Calculated properties

Bi1 In4 Te3 in I4/mmm was studied in r²SCAN+rVV10, where its modulus of elasticity in shear equals 22.3 GPa, its elastic modulus equals 58.2 GPa, its Poisson coefficient equals 0.31, its mass density equals 7.35 g/cm^3, its B equals 50.5 GPa and its universal elastic anisotropy index equals 0.66.
Within r²SCAN, Ag3 Mn1 S4 in I-42m is found to have a n(Ag 4d) per atom summed over filled states of 9.7, an occupied Ag 4d band centre relative to E_F of -3.65 eV, a n(Mn 3d) per atom summed over filled states of 5.4, an occupied Mn 3d band centre relative to E_F of -3.12 eV, a n(S 3p) per atom summed over filled states of 4.8 and an occupied S 3p band centre relative to E_F of -3.26 eV.